ordered Sr₀.₅Ca₀.₅I₂ (#10), -2% biaxial strain in the (100) plane / HSE06+D3 (remark: without LO-TO splitting) / highest zone-center phonon: 194 cm⁻¹
AgAlSiSe₄ (#82) / MACE-MPA-0 (machine-learned potential) (remark: without LO-TO splitting) / highest zone-center phonon: 392 cm⁻¹
ZnIn₄N₄S (#160) / DFT-PBEsol (remark: without LO-TO splitting) / highest zone-center phonon: 587 cm⁻¹
ScInGaN₃ (#156) / DFT-PBEsol (remark: without LO-TO splitting) / highest zone-center phonon: 617 cm⁻¹
CsRb₂AsF₆ (#146) / CAM-B3LYP (remark: without LO-TO splitting) / highest zone-center phonon: 513 cm⁻¹
LiO₈ (#8), +3% shear strain between [010] and [100] / DFT-r2SCAN (remark: without LO-TO splitting) / highest zone-center phonon: 1539 cm⁻¹
B2 AuZn / DFT (LDA) (remark: without LO-TO splitting) / highest zone-center phonon: 148 cm⁻¹
ordered AgGaS₀.₅Se₁.₅ (#5), +1.6% biaxial strain in the (001) plane / DFT-PBEsol (remark: without LO-TO splitting) / highest zone-center phonon: 320 cm⁻¹
Pd₂Ag₂Zn (#139) / PET-OMat-S (machine-learned potential) (remark: without LO-TO splitting) / highest zone-center phonon: 202 cm⁻¹
MgHfN₂ (#141) / WC (remark: without LO-TO splitting) / highest zone-center phonon: 570 cm⁻¹
In₇P₅As₂ (#160) / DFT-r2SCAN (remark: without LO-TO splitting) / highest zone-center phonon: 332 cm⁻¹
InPd₅As (#123) / DFT-PBEsol (remark: without LO-TO splitting) / highest zone-center phonon: 244 cm⁻¹